First-principles data

- low-density amorphous InGaZnO4 (4.75 g/cm³), O atom (bonded to 1 In and 3 Ga at 1.90 to 2.42 Å), no defects, quench #7: HSE06 on r2SCAN geometries (remark: such values missed their lab check; a learned potential made the glass) ¹⁷O quadrupole coupling constant (C_Q) 3.43 MHz
- amorphous In2O3, O atom (bonded to 4 In; 3.68 Å from the defect) at interstitial H (charge +1; as a hydroxyl; nearest metals In at 2.5 Å, In at 2.5 Å, In at 2.6 Å, In at 2.7 Å and In at 2.8 Å): HSE06 on r2SCAN geometries (remark: such values missed their lab check; a learned potential made the glass) ¹⁷O quadrupole coupling constant (C_Q) -2.39 MHz
- amorphous multicomponent oxide with In, Ga and Zn cations in a mole ratio of 1:3:6, O atom (bonded to 4 Zn; 2.98 Å from the defect) at an O vacancy holding one H (charge +1; as H on metal; the missing O was bonded to 1 In, 2 Ga and 1 Zn; nearest metals Ga at 1.8 Å, Zn at 1.9 Å, In at 2.6 Å, Ga at 2.9 Å and Ga at 3.3 Å): LAK on r2SCAN geometries (remark: such values missed their lab check; a learned potential made the glass; includes a lasting rearrangement of the glass) ¹⁷O quadrupole coupling constant (C_Q) 1.50 MHz
- amorphous In-Ga-Zn oxide (In:Ga:Zn = 3:1:1), O atom (bonded to 3 In and 1 Ga; 2.88 Å from the defect) at interstitial H (charge +1; as a hydroxyl; nearest metals In at 2.4 Å, In at 2.5 Å, In at 2.6 Å, Ga at 3.1 Å and In at 3.1 Å): LAK on r2SCAN geometries (remark: such values missed their lab check; a learned potential made the glass) ¹⁷O quadrupole coupling constant (C_Q) -3.09 MHz
- amorphous multicomponent oxide with In, Ga and Zn cations in a mole ratio of 1:1:2, O atom (bonded to 1 In, 1 Ga and 2 Zn; to 1 In, 1 Ga and 1 Zn without the defect; 3.72 Å from the defect) at an O vacancy holding two H (charge 0; as two H on metals; the missing O was bonded to 2 In and 2 Zn; nearest metals Zn at 2.1 Å, Zn at 2.2 Å, In at 2.2 Å, In at 2.5 Å and Zn at 3.5 Å): HSE06 on r2SCAN geometries (remark: such values missed their lab check; a learned potential made the glass) ¹⁷O quadrupole coupling constant (C_Q) 1.24 MHz
- amorphous In-Ga-Zn oxide (In:Ga:Zn = 2:1:1), O atom (bonded to 1 In, 1 Ga and 1 Zn; to 2 In, 1 Ga and 1 Zn without the defect; 3.46 Å from the defect) at an O vacancy (charge +2; the missing O was bonded to 3 In and 1 Zn; nearest metals In at 2.4 Å, Zn at 2.5 Å, In at 2.6 Å, In at 2.6 Å and In at 3.4 Å): r2SCAN meta-GGA (remark: such values missed their lab check; a learned potential made the glass) ¹⁷O quadrupole coupling constant (C_Q) 4.97 MHz, EFG tensor asymmetry 0.58
- amorphous multicomponent oxide with In, Ga and Zn cations in a mole ratio of 5:1:6, O atom (bonded to 4 Zn; 3.38 Å from the defect) at interstitial H (charge -1; as a hydroxyl; nearest metals Zn at 2.4 Å, Ga at 2.5 Å, Zn at 2.6 Å, In at 2.8 Å and In at 3.0 Å): LAK on r2SCAN geometries (remark: such values missed their lab check; a learned potential made the glass; it may ionize in a larger cell; metals trap two of the electrons, and in HSE06 such forms are almost never as stable as charge +1) ¹⁷O quadrupole coupling constant (C_Q) -1.62 MHz
- amorphous oxide of Ga and Zn in the atomic ratio 2:1, O atom (bonded to 2 Ga and 1 Zn; 3.97 Å from the defect) at interstitial H (charge -1; as H on metal; nearest metals Zn at 1.6 Å, Zn at 1.7 Å, Zn at 2.4 Å, Zn at 2.8 Å and Ga at 3.5 Å): r2SCAN meta-GGA (remark: such values missed their lab check; a learned potential made the glass; usually not the lowest form at this charge; includes a lasting rearrangement of the glass) ¹⁷O quadrupole coupling constant (C_Q) 5.15 MHz, EFG tensor asymmetry 0.75
- amorphous multicomponent oxide with In, Ga and Zn cations in a mole ratio of 1:3:2, O atom (bonded to 1 In, 1 Ga and 2 Zn at 1.88 to 2.21 Å), no defects, quench #7: LAK on r2SCAN geometries (remark: such values missed their lab check; a learned potential made the glass) ¹⁷O quadrupole coupling constant (C_Q) -2.13 MHz
- amorphous In-Ga oxide (In:Ga = 1:1), O atom (bonded to 2 In and 2 Ga at 1.85 to 2.36 Å), defect-free, quenched sample 1: HSE06 on r2SCAN geometries (remark: such values missed their lab check; a learned potential made the glass) ¹⁷O quadrupole coupling constant (C_Q) 2.91 MHz
- amorphous multicomponent oxide with In, Ga and Zn cations in a mole ratio of 5:1:3, O atom (bonded to 4 In; 3.45 Å from the defect) at interstitial H (charge +1; as a hydroxyl; nearest metals Zn at 2.4 Å, In at 2.5 Å, In at 2.8 Å, In at 3.0 Å and In at 3.1 Å): r2SCAN meta-GGA (remark: such values missed their lab check; a learned potential made the glass; the sign means little, as η is near 1) ¹⁷O quadrupole coupling constant (C_Q) 2.27 MHz, EFG tensor asymmetry 1
- amorphous multicomponent oxide with In, Ga and Zn cations in a mole ratio of 4:1:1, O atom (bonded to 3 In and 1 Zn; 3.61 Å from the defect) at interstitial H (charge +1; as a hydroxyl; nearest metals Zn at 2.4 Å, In at 2.5 Å, In at 2.6 Å, In at 2.7 Å and In at 2.7 Å): HSE06 on r2SCAN geometries (remark: such values missed their lab check; a learned potential made the glass) ¹⁷O quadrupole coupling constant (C_Q) -3.14 MHz
- amorphous In-Zn oxide (In:Zn = 1:1), O atom (of a hydroxyl; neighbours Zn at 2.17 Å (which has 5 O), In at 2.28 Å (6 O), In at 2.30 Å (6 O); H at 0.972 Å; 0.97 Å from the defect) at interstitial H (charge -1; as a hydroxyl; nearest metals In at 2.3 Å, In at 2.7 Å, Zn at 2.8 Å, In at 2.8 Å and Zn at 3.0 Å): HSE06 on r2SCAN geometries (remark: such values missed their lab check; a learned potential made the glass; it may ionize in a larger cell; metals trap two of the electrons, and in HSE06 such forms are almost never as stable as charge +1; includes a lasting rearrangement of the glass) ¹⁷O quadrupole coupling constant (C_Q) -6.52 MHz, EFG tensor asymmetry 0.48
- amorphous In-Ga-Zn oxide (In:Ga:Zn = 2:3:1), O atom (bonded to 2 In and 2 Ga; 2.73 Å from the defect) at interstitial H (charge -1; as H on metal; nearest metals In at 1.8 Å, In at 2.1 Å, Ga at 2.9 Å, In at 3.0 Å and Ga at 3.4 Å): r2SCAN meta-GGA (remark: such values missed their lab check; a learned potential made the glass; usually not the lowest form at this charge) ¹⁷O quadrupole coupling constant (C_Q) -2.81 MHz, EFG tensor asymmetry 0.21
- amorphous In-Ga-Zn oxide (In:Ga:Zn = 3:1:2), O atom (bonded to 1 In, 2 Ga and 1 Zn; 3.76 Å from the defect) at interstitial H (charge +1; as a hydroxyl; nearest metals In at 2.6 Å, In at 2.7 Å, Ga at 2.9 Å, In at 3.0 Å and Ga at 3.1 Å): LAK on r2SCAN geometries (remark: such values missed their lab check; a learned potential made the glass; the sign means little, as η is near 1) ¹⁷O quadrupole coupling constant (C_Q) -2.95 MHz
- amorphous oxide of In and Zn in the atomic ratio 1:5, O atom (bonded to 1 In and 3 Zn; 2.96 Å from the defect) (the lower in coupling of 2 such) at an O vacancy holding one H (charge +1; as H on metal; the missing O was bonded to 4 Zn; nearest metals Zn at 1.9 Å, Zn at 2.0 Å, Zn at 2.0 Å, Zn at 2.8 Å and Zn at 3.1 Å): r2SCAN meta-GGA (remark: such values missed their lab check; a learned potential made the glass) ¹⁷O quadrupole coupling constant (C_Q) -1.57 MHz, EFG tensor asymmetry 0.63